formula	symmetry	case	theory	remark	result	experiment
IrRh3	Pm-3m	-	SOGGA	-	elastic constant C44 242.7 GPa; Poisson's ratio (Hill average) 0.249; longitudinal speed of sound in a polycrystal 6.245 km/s; transverse speed of sound in a polycrystal 3.609 km/s; elastic Debye temperature 501.1 K	-
ε-InSe	P-6m2	-	rVV10	-	shear modulus (Hill average) 13.90 GPa; Young's modulus (Hill average) 35.83 GPa; energy relative to the P63/mmc structure -2.09 meV/atom; Poisson's ratio (Hill average) 0.289	-
CdSnSi2O6	R-3	-	r²SCAN+rVV10	-	hole mass (harmonic mean over directions) 0.847 m_e	-
As4TeO7	P-1	-	rev-vdW-DF2	-	computed band gap 1.20 eV	-
MoCo3Pt2Ni2	P-4m2	at 4 GPa	r²SCAN	-	computed band gap 0.00 eV	-
TiNbMn4	F-43m	-	MACE-MPA-0 (machine-learned potential)	-	lowest optical phonon at the zone centre (negative if imaginary) 98.23 cm⁻¹	-
Au4Cu3In	I4/mmm	+2.4% uniaxial strain along [100], other dimensions held	r²SCAN	-	computed band gap 0.00 eV	-
Pd2Ge3	P6_3/mmc	-	PBEsol+DMFT	-	computed band gap 0.00 eV	-
A15 Nb3Pt	Pm-3n	-3% biaxial strain in the (110) plane	PBEsol+SOC	-	computed band gap 0.00 eV	unstrained Nb3Pt (A15, Pm-3n): band gap = 0 eV (a metal, no gap)
Cu2RhCo4Ni	P4/mmm	on the lattice of Ir2RhCo4Ni	PBEsol	doubtful	magnetocrystalline anisotropy (positive for an easy axis) -0.031 meV/atom; magnetocrystalline anisotropy per volume (positive for an easy axis) -0.421 MJ/m³	-
NbMo2CrN4	P3m1	-	MACE-MPA-0 (machine-learned potential)	-	formation energy -0.52 eV per atom	-
KAuCdSe2	P2/c	-	PBEsol	-	transverse speed of sound in a polycrystal 1.088 km/s; elastic Debye temperature 120.2 K	-